Task: estimate the DFT (r2SCAN) result for Sr2RhPdAl4 in Amm2.
Answer: C11 119 GPa, C12 52.1 GPa, C13 30.4 GPa, C22 143 GPa, C23 23.1 GPa and C33 76.9 GPa

Q: What does r2SCAN+rVV10 give for triclinic C12H20N6O2 in P-1?
A: The C24 is -2.8 GPa, the C25 is 0.2 GPa, the C26 is -3.4 GPa, the C34 is 3.9 GPa, the C35 is 3.7 GPa and the C36 is 1.0 GPa.

Q: What does DFT (r2SCAN) give for monoclinic SrAlTaO5 in C2/c?
A: The C44 is 41.1 GPa, the C55 is 105 GPa, the C66 is 63.0 GPa, the C15 is 62.6 GPa, the C25 is 10.1 GPa and the C35 is -22.3 GPa.

Task: estimate the DFT (r2SCAN) result for Ca2MgAl2Si3O12 in P-1.
Answer: C44 80.9 GPa, C55 74.9 GPa, C66 71.4 GPa, C14 -6.0 GPa, C15 -23.0 GPa and C16 1.7 GPa

Task: estimate the DFT (r2SCAN) result for orthorhombic K3RuO3 in Cmcm.
Answer: C11 53.5 GPa, C12 21.5 GPa, C13 19.9 GPa, C22 69.2 GPa, C23 18.0 GPa and C33 76.0 GPa

Q: What does r2SCAN+rVV10 give for cubic rubidium lead trichloride?
A: The C11 is 62.8 GPa, the C12 is 7.6 GPa and the C44 is 4.1 GPa.

Q: What does DFT (r2SCAN) give for monoclinic Ag2CuF6 in P2_1/c?
A: The C11 is 77.5 GPa, the C12 is 61.5 GPa, the C13 is 55.5 GPa, the C22 is 81.4 GPa, the C23 is 55.8 GPa and the C33 is 85.8 GPa.

Q: What does DFT (r2SCAN) give for hexagonal ZrMn2 in P6_3/mmc?
A: The C11 is 194 GPa, the C12 is 33.2 GPa, the C13 is 28.7 GPa, the C33 is 196 GPa and the C44 is 76.3 GPa.

Q: What does DFT (r2SCAN) give for orthorhombic RhGeTe in Pbca?
A: The C11 is 268 GPa, the C12 is 68.5 GPa, the C13 is 52.7 GPa, the C22 is 240 GPa, the C23 is 61.1 GPa and the C33 is 203 GPa.

Q: What does DFT (r2SCAN) give for hexagonal barium dihydride?
A: The C11 is 74.0 GPa, the C12 is 38.5 GPa, the C13 is 13.2 GPa, the C33 is 44.9 GPa and the C44 is 23.1 GPa.

Q: What does DFT (r2SCAN) give for orthorhombic MgZn2Ga in Cmcm?
A: The C11 is 136 GPa, the C12 is 44.1 GPa, the C13 is 31.6 GPa, the C22 is 125 GPa, the C23 is 49.6 GPa and the C33 is 131 GPa.

Q: What does DFT (r2SCAN) give for monoclinic BiPtO3 in P2_1/m?
A: The C46 is -10.2 GPa.

Task: estimate the r2SCAN+rVV10 result for monoclinic C2H3K2O5P in P2_1/c.
Answer: C11 65.3 GPa, C12 16.2 GPa, C13 16.4 GPa, C22 44.9 GPa, C23 15.8 GPa and C33 40.7 GPa

Q: What does DFT (r2SCAN) give for monoclinic La2IrAuGa in P2_1/m?
A: The C46 is 5.3 GPa.

Q: What does DFT (r2SCAN) give for hexagonal YbAgSn in P-6m2?
A: The C11 is 134 GPa, the C12 is 58.7 GPa, the C13 is 29.5 GPa, the C33 is 81.7 GPa and the C44 is 37.3 GPa.

Task: estimate the DFT (r2SCAN) result for Mg3TiPd12 in P4/mmm.
Answer: C11 183 GPa, C12 140 GPa, C13 135 GPa, C33 183 GPa, C44 74.5 GPa and C66 81.2 GPa

Task: estimate the DFT (r2SCAN) result for orthorhombic Nb6Mo5Al in Immm.
Answer: C11 312 GPa, C12 148 GPa, C13 174 GPa, C22 344 GPa, C23 142 GPa and C33 307 GPa

Task: estimate the DFT (r2SCAN) result for SrAsO3 in P1.
Answer: C44 24.0 GPa, C55 26.5 GPa, C66 32.0 GPa, C14 2.6 GPa, C15 -1.4 GPa and C16 -6.2 GPa

Task: estimate the r2SCAN+rVV10 result for monoclinic Y6InAs2Se3 in C2/m.
Answer: C46 -12.4 GPa

Q: What does DFT (r2SCAN) give for monoclinic NdTm3S6 in P2_1/m?
A: The C44 is 42.3 GPa, the C55 is 39.8 GPa, the C66 is 28.9 GPa, the C15 is 1.0 GPa, the C25 is -1.0 GPa and the C35 is -9.7 GPa.

Q: What does DFT (r2SCAN) give for Mg2SnO4 in P4122?
A: The C11 is 259 GPa, the C12 is 68.2 GPa, the C13 is 113 GPa, the C33 is 216 GPa, the C44 is 96.9 GPa and the C66 is 51.9 GPa.

Q: What does DFT (r2SCAN) give for IrGaAl2 in Cmcm?
A: The C44 is 11.4 GPa, the C55 is 92.4 GPa and the C66 is 63.1 GPa.

Task: estimate the r2SCAN+U result for ahlfeldite (NiSeO3·2H2O).
Answer: C11 151 GPa, C12 38.7 GPa, C13 34.9 GPa, C22 81.9 GPa, C23 34.6 GPa and C33 71.4 GPa

Q: What does r2SCAN+rVV10 give for In3Se2S2 in C2/m?
A: The C44 is 22.6 GPa, the C55 is 21.3 GPa, the C66 is 17.6 GPa, the C15 is 4.2 GPa, the C25 is 4.7 GPa and the C35 is 1.6 GPa.